Calculated properties

formula	case	method	remark	result
chlorine-terminated Si(001)-2×1 surface, in-plane strain −3.0% (positive = tensile)	reaction SiH4(g) + Cl* → H* + SiH3Cl(g) (exchange with a surface group; the two bonds swap partners) at a surface Si atom, 2.22 nm² surface cell	ωB97M-V//r2SCAN+rVV10	not checked against measurements	activation energy with respect to the adsorbed reactant 1.75 eV; transition-state energy relative to the separated reactants 1.62 eV; reverse reaction barrier relative to the adsorbed product state 1.49 eV
hydroxylated α-cristobalite SiO2(101) surface with a single-silanol density of 4.9 OH/nm²	etch step (*O)3SiF + HF(g) + H2O(g) → (*O)2SiF2 + *OH + H2O(g) (HF breaking the Si-O back bond, with H2O as the proton's relay), 1.63 nm² surface cell	RPBE//r2SCAN+rVV10	r2SCAN+rVV10 missed its lab check on barriers; a lower path may exist	reaction barrier with respect to the adsorbed reactant 1.84 eV; transition-state energy relative to the separated reactants 1.08 eV; activation energy of the reverse reaction, measured from the adsorbed products 0.77 eV
hydroxylated m-HfO2(-111), OH_t = 2.3 nm⁻² and OH_br = 2.3 nm⁻² (t = terminal, br = bridging)	reaction O-Hf(NEtMe)3* + O3 → O-Hf(NEtMe)2(NMeCHMe-OOOH)* (oxidant's insertion; following O-H* + Hf(NEtMe)4 → O-Hf(NEtMe)3* + HNEtMe; the grafted Hf is bonded to two O of the surface), 1.31 nm² surface cell	HSE06-D3(BJ)//r2SCAN+rVV10	not checked against measurements; a barrierless path may exist; a higher saddle may lie on the way; a lower path may exist; a spin crossing wasn't calculated; one determinant describes ozone poorly	ΔE‡ (from an intermediate) 0.85 eV; transition-state energy relative to the separated reactants -0.67 eV; Ea,rev 1.92 eV
NH2/NH-terminated β-Si3N4(0001) (6.0 NH2/nm², 6.0 NH/nm²)	etch step (*N)2GeF2 + HF(g) + H2O(g) → (*N)GeF3···*NH + H2O(g) (HF adding across the Ge-N back bond, with H2O as the proton's relay; once the site has reacted with 1 HF; Ge in place of the reacting Si atom; the site also has a dative bond to *NH2), 1.50 nm² surface cell	RPBE//r2SCAN+rVV10	r2SCAN+rVV10 missed its lab check on barriers; a lower adsorbed state, with the proton already passed, may exist	reaction barrier measured from the adsorbed initial state 1.16 eV
Si(001)-(2×1):H surface, apart from the reacting sites	reaction CH3* + H* → CH4(g) (recombinative desorption) at neighbouring atoms of two dimers in one row (Ge-CH3 and Ge-H), 2.36 nm² surface cell	rev-vdW-DF2//r2SCAN+rVV10	r2SCAN+rVV10 missed its lab check on barriers; a state with two lone dangling bonds may have a lower, spin-polarized form	activation energy relative to the initial point of the path 2.28 eV; reverse reaction barrier relative to the adsorbed product state 1.19 eV
clean TiN(100)	reaction BuCN → C5H8N* + H* (by C-H scission, with the H going to the surface's N; BuCN = pentanenitrile), 1.16 nm² supercell	rev-vdW-DF2//r2SCAN+rVV10	r2SCAN+rVV10 missed its lab check on barriers	energy barrier with respect to the adsorbed state 1.19 eV; transition-state energy relative to the separated reactants 0.27 eV
a-Al2O3 with an OH site density of 7.2 sites/nm²	reaction triazole* → triazole at a full inhibitor layer of 1,2,4-triazole (bound by triazole + OH* → C2H2N3* + H2O; 2.7 per nm²), 1.11 nm² supercell	HSE06-D3(BJ)//r2SCAN+rVV10	r2SCAN+rVV10 missed its lab check on layers' densities and losses; one patch of a glass that a learned potential made; the saddle may be that of another motion; the slab has a lower form	activation energy Ea 0.73 eV
Ge(001)-(2×1):H surface, apart from the reacting sites	reaction H2Se(g) → SeH* + H* (dissociative adsorption) at the two atoms of one dimer (bare Ge and bare Ge), 2.56 nm² surface cell	r2SCAN+rVV10	this method missed its lab check on barriers	activation energy with respect to the adsorbed reactant 0.09 eV; transition-state energy relative to the separated reactants -0.64 eV; Ea,rev 1.45 eV